amorphous SiO2 with 4.1×10¹⁴ OH/cm², reaction O-H* + SiPh(OMe)3 → O-SiPh(OMe)2* + MeOH (SiPh(OMe)3 = trimethoxy(phenyl)silane), 1.45 nm² cell
functional: optB88-vdW//r2SCAN+rVV10
remark: not checked against measurements; one patch of a glass that a learned potential made; the slab has a lower form
reaction energy with the products still adsorbed, referenced to the separated reactants: -1.71 eV
overall reaction energy, separated reactants to separated products: -1.18 eV
energy required to desorb the gaseous product: 0.54 eV

clean (001) surface of silicon with 2×1 periodicity, reaction Te (adatom) + Si (top layer) → Te (top layer) + Si (adatom) (an adatom's exchange into the top layer), 2.36 nm² cell
functional: transition-state theory on rev-vdW-DF2//r2SCAN+rVV10
remark: not checked against measurements; a structure isn't fully relaxed
decadic logarithm of the kinetic constant for passing over the barrier, k in s⁻¹, at 400 °C: 0.0
decadic logarithm of the kinetic constant for passing over the barrier, k in s⁻¹, at 600 °C: 3.0
decadic logarithm of the kinetic constant for passing over the barrier, k in s⁻¹, at 800 °C: 4.9
decadic logarithm of the kinetic constant for passing over the barrier, k in s⁻¹, at 1000 °C: 6.2

bare (010) face of beta-phase Ga2O3, reaction GaCl3(CO)2* + 3 H* (on O) → Ga vacancy holding 3 H + GaCl3(CO)2(g) at a top Ga atom (originally bonded to 3 O), 1.37 nm² cell
functional: r2SCAN+rVV10
remark: not checked against measurements; a state may be metastable; the surface is metastable, as it has a lower form
etch product desorption energy: 2.95 eV

Ge in Fd-3m, Se substituting for Ge at an intrinsic stacking fault (ISF) on (111), charge 0
functional: HSE06 on r2SCAN geometries (VASP)
remark: not checked against measurements; the reference site may not be converged
E_seg at the site nearest the fault plane, negative for binding: -0.306 eV

free-standing (-111) slab of monoclinic (P21/c) HfO2 with 2 cation layers, in-plane lattice relaxed, with areas as cut, bare
functional: HSE06 on r2SCAN+rVV10 geometries
remark: this method missed its lab check; the k-mesh can miss a band edge
ionization energy (IE) from the bulk VBM to the mean vacuum level of the two faces: 7.94 eV

gas-phase reaction HfCl2 → HfCl + Cl
functional: a collision-limit estimate on PBE0-D3(BJ)
remark: not checked against measurements; spin-orbit coupling is treated only roughly
log10 k∞ (s⁻¹), upper bound, 200 °C: -41.2
log10 k∞ (s⁻¹), upper bound, 300 °C: -31.2
log10 k∞ (s⁻¹), upper bound, 400 °C: -24.2

amorphous In-Ga-Zn oxide (In:Ga:Zn = 2:1:2), O atom (bonded to 2 In and 1 Zn; to 2 In and 2 Zn without the defect; 2.82 Å from the defect) at an O vacancy holding one H (charge -1; as H on metal; the missing O was bonded to 2 Ga and 1 Zn; nearest metals Zn at 1.7 Å, Ga at 1.8 Å, Ga at 2.6 Å, Zn at 2.9 Å and In at 3.2 Å)
functional: HSE06 on r2SCAN geometries
remark: such values missed their lab check; a learned potential made the glass; it may ionize in a larger cell; metals trap two of the electrons, and in HSE06 such forms are almost never as stable as charge +1; includes a lasting rearrangement of the glass; the sign means little, as η is near 1
electric quadrupole coupling constant C_Q of the O-17 nucleus: -3.76 MHz

Cu2O(100) with a bridging OH density of 5.6 nm⁻², as a model of the native oxide on Cu, reaction O-H* + Hf(OtBu)4 → O-Hf(OtBu)3* + tBuOH (Hf(OtBu)4 = tetrakis(tert-butoxo)hafnium), 1.43 nm² cell
functional: HSE06-D3(BJ)//r2SCAN+rVV10
remark: r2SCAN+rVV10 missed its lab check on barriers; crowded by its periodic images; includes a rearrangement of the surface
reaction barrier from the adsorbed state: 0.35 eV

a (101) superlattice of rutile TiO2 and SiO2, 1 and 1 cation planes in turn, stress-free, space group P21, the ideal rutile cell's axes
functional: PBEsol on r2SCAN+rVV10 geometries
remark: this method missed its lab check
aa component of the electronic dielectric tensor: 5.57
high-frequency dielectric constant along b: 5.60
high-frequency dielectric constant along c: 6.32

the gas-phase abstraction CrO2Cl2 + H → CrO2Cl + HCl
functional: PW6B95-D3(BJ)//ωB97X-D3(BJ)
remark: the same calculation in ωB97M-V missed its lab check on activation energies
Δ‡H at 298 K (doublet PES, referenced to separated reactants): 8.6 kJ/mol

neutral Cr atom interacting with a neutral Rb atom in vacuum, lowest electronic state found, classical scattering by the repulsive part of the potential, Rb striking Cr at rest, by laboratory energy
functional: scalar-relativistic r2SCAN
remark: not checked against measurements
cross-section for nuclear stopping at an energy of 264 eV: 501 eV Å²
cross-section for nuclear stopping at an energy of 793 eV: 914 eV Å²
cross-section for nuclear stopping at an energy of 2644 eV: 1610 eV Å²
cross-section for nuclear stopping at an energy of 7931 eV: 2380 eV Å²

gas-phase dissociative ionization e⁻ + Mo(allyl)3 → Mo(allyl)2⁺ + allyl + 2 e⁻
functional: r2SCAN-D4//ωB97X-D3(BJ)
remark: not checked against measurements
thermodynamic threshold (T = 0 K): 8.69 eV

gas-phase reaction NbF3 → NbF2 + F
functional: r2SCAN-D4//PBE0-D3(BJ)
remark: not checked against measurements; a ground state's spin is unsure
ΔH_rxn at 298 K: 556.9 kJ/mol

BHOC(CH3)(CHC(CH3)(O))* → acac* + BH* on Ni(111), acac: acetylacetonate
functional: rev-vdW-DF2
remark: not checked against measurements
ΔE_rxn (species adsorbed separately): 0.61 eV

gas-phase dissociative ionization e⁻ + YCl3(NCMe) → YCl3 + MeCN⁺ + 2 e⁻, NCMe: acetonitrile
functional: ωB97M-V//ωB97X-D3(BJ)
remark: not checked against measurements
thermodynamic threshold (T = 0 K): 13.21 eV

free-standing Hf0.5Zr0.5O2 slab (parent phase: polar orthorhombic Pca21, orientation: (110), cation layers: 8), polar axis c, Hf and Zr in alternate planes, in-plane lattice relaxed, with areas as cut, bare
functional: one-shot HSE06 on r2SCAN+rVV10 orbitals and geometries
remark: this method missed its lab check; the k-mesh can miss a band edge
ionization energy (IE) from the bulk VBM to the mean vacuum level of the two faces: 6.98 eV

clean NiAl(110) slab, surface Ni atom (bonded to 6 Al and 3 Ni, and to C of the adsorbate; level with the adsorbate-free surface's top heavy atom; one of 2 alike) beside reacted CF2 (split into CF (on Al and Ni) and F (on Al)), coverage 1.08 per nm²
functional: PBEsol ΔSCF on r2SCAN+rVV10 geometries
remark: its lab check passed, but had no case like this; other products may be lower
Ni 2p3/2 binding energy (referenced to the Fermi level, calibrated to one measured line): 852.81 eV
ΔEB(Ni 2p3/2) relative to the substrate line: -0.06 eV

gaseous MoCpBr2⁻, triplet, anion of: dibromo(cyclopentadienyl)molybdenum
functional: PBE0-D3(BJ)//ωB97X-D3(BJ)
change in electronic energy from triplet to quintet: 0.18 eV

Si(111), with one H on each top Si atom, reaction Si-H* + GaMe3 → Si-GaMe2* + CH4 (ligand exchange on a hydrogen-ended surface), 1.15 nm² cell
functional: transition-state theory on HSE06-D3(BJ)//r2SCAN+rVV10
remark: not checked against measurements
base-10 logarithm of the forward reaction rate (s⁻¹ per vacant site) for the gaseous reactant at 1 Torr and 100 °C: -9.7
base-10 logarithm of the forward reaction rate (s⁻¹ per vacant site) for the gaseous reactant at 1 Torr and 200 °C: -7.6
base-10 logarithm of the forward reaction rate (s⁻¹ per vacant site) for the gaseous reactant at 1 Torr and 300 °C: -6.2
base-10 logarithm of the forward reaction rate (s⁻¹ per vacant site) for the gaseous reactant at 1 Torr and 400 °C: -5.2
base-10 logarithm of the forward reaction rate constant (s⁻¹) from the adsorbed complex at 100 °C: -4.2
base-10 logarithm of the forward reaction rate constant (s⁻¹) from the adsorbed complex at 200 °C: -0.9

amorphous InGaZnO4, In atom (bonded to 5 O; to 6 O without the defect; 2.41 Å from the defect) at an O vacancy (charge 0; the missing O was bonded to 1 In, 1 Ga and 1 Zn; nearest metals Ga at 1.7 Å, Zn at 1.8 Å, In at 2.4 Å, Zn at 3.2 Å and In at 3.4 Å)
functional: r2SCAN meta-GGA
remark: such values missed their lab check, which had only other elements; a learned potential made the glass
nuclear quadrupole interaction constant C_Q(¹¹⁵In): -152 MHz
quadrupolar asymmetry parameter ηQ: 0.60

interstitial O2 molecule in a-InGaZnO of composition In:Ga:Zn = 1:3:2, at a site beside a void where it rests at charge 0 as a triplet O2 molecule, with O bonded to no metal, and O bonded to no metal
functional: HSE06 hybrid DFT
remark: a learned potential made the glass; not checked against measurements, and a related check on crystals missed; one site in one model
(0/2-) level's depth below the conduction band minimum: 0.35 eV
(0/-) level's depth below the conduction band minimum: 0.25 eV
(-/2-) level's depth below the conduction band minimum: 0.44 eV

gaseous NbCl3, name: niobium trichloride
functional: ωB97M-V//ωB97X-D3(BJ)
ground-state multiplicity: 3

gaseous Si(NCO)(NMe2)3
functional: PBE0-D3(BJ)
molecular dipole moment: 3.10 D
energy of the highest-lying occupied molecular orbital: -6.34 eV
calculated E_LUMO − E_HOMO: 5.99 eV
zero-point energy (ZPE): 691.7 kJ/mol
standard absolute molar entropy, 298 K: 563 J/(mol K)
harmonic ν̃ of the most intense IR band: 2394 cm^-1

Al2Y in Fd-3m, randomly distributed substitutional Al on Y sites, 5.9 per 100 lattice sites, or 18% of the Y sites
functional: LDA on PBEsol geometries
DOS at EF: 0.58 states/(eV atom)

4H-SiC, substitutional hafnium on the silicon site (HfSi), 4H polytype, charge 0, on the Si site with 4 C at 1.88 to 1.89 Å, atom: C with 4 Si at 1.91 to 1.92 Å, 3.0 Å from the defect
functional: PBEsol ΔSCF on r2SCAN geometries
remark: such values missed their lab check
C 1s XPS chemical shift vs. the equivalent site in the defect-free crystal: 0.19 eV
ΔEB(C 1s) relative to the perfect-crystal C site average: 0.22 eV

W in Im-3m, free-standing 0.63 nm thick (100) film, 4 atomic layers, 300 K, current along [001]
functional: RPBE on rescaled r2SCAN geometries
remark: not checked against measurements; functionals differ widely on its moments
G_ball/W: 8.87 G₀/nm
specific ballistic conductance Gb/A: 1.07 ×10¹⁵ S/m²
specific ballistic conductance (G/A) divided by its bulk value: 1.19
conductivity ratio σ/σ_bulk assuming equal, constant relaxation times: 0.543

neutral K atom interacting with a neutral Lu atom in vacuum, lowest electronic state found
functional: scalar-relativistic r2SCAN
excitation energy from the lowest to the next electron configuration found at 0.3 Å: 0.64 eV
excitation energy from the lowest to the next electron configuration found at 0.35 Å: 0.12 eV
excitation energy from the lowest to the next electron configuration found at 0.4 Å: 0.06 eV
excitation energy from the lowest to the next electron configuration found at 0.45 Å: 0.53 eV
excitation energy from the lowest to the next electron configuration found at 0.5 Å: 0.51 eV
excitation energy from the lowest to the next electron configuration found at 0.6 Å: 0.36 eV

GaAs in F-43m, Si substituting for Ga at the As core of a 90° Shockley partial, Burgers vector 1/6⟨112⟩, line along ⟨110⟩, glide plane (111), core structure: glide set, with the double-period reconstruction, one defect per 16.0 Å of line
functional: r2SCAN meta-GGA
remark: this method missed its lab check in Si; includes the potential of a charged line, which depends on the cell
segregation energy to the dislocation for charge state +1, sign chosen so that positive means attraction: 0.04 eV

Ti(OMe)4 adsorbed on bare C54-TiSi2(001), coverage 0.64 per nm², intact
functional: rev-vdW-DF2
remark: the slab relaxes otherwise than in r2SCAN+rVV10; the thin slab distorts; the surface is metastable, as it has a lower form; a bond of the surface opens
min. d(O–Ti), adsorbate O to surface Ti: 1.97 Å

aqueous cleavage of the Si-O bond of Si(SiH3)3-OH (a cluster model of silicon) by HF2⁻, 3 further explicit waters, etchant at 1 mol/L, associative path
functional: ωB97M-V/SMD//B3LYP-D4
remark: this method missed its lab check
electronic part (gas phase) of the Gibbs activation barrier at 25 °C: -92.7 kJ/mol
continuum solvation correction ΔΔG_solv to the free-energy barrier at 25 °C: 79.4 kJ/mol
ZPE correction to the activation free energy at 25 °C: 9.9 kJ/mol
ΔH_therm contribution to ΔG‡(25 °C): -1.6 kJ/mol
entropy term (-TΔS) of the free energy barrier at 25 °C: 57.9 kJ/mol

elementary step *OH → *H + *O on Ru(10-15)
functional: RPBE//rev-vdW-DF2
intrinsic activation energy of the surface step, from the adsorbed reactant: 1.01 eV

bare Au(111), ordered monolayer of the phosphonic acid C8H19O3P (R-PO(OH)2 → RPO3H* + ½ H2, R = octyl), 4.58 molecules per nm², 1 per cell
functional: rev-vdW-DF2
remark: not checked against measurements; without the herringbone reconstruction
reaction energy per molecule relative to the uncoated surface and gas-phase molecules (negative = favorable): -1.04 eV
ΔE_rxn per unit area (vs uncoated surface + gas, negative if exothermic): -4.7 eV/nm²
work function of the surface without the monolayer: 5.44 eV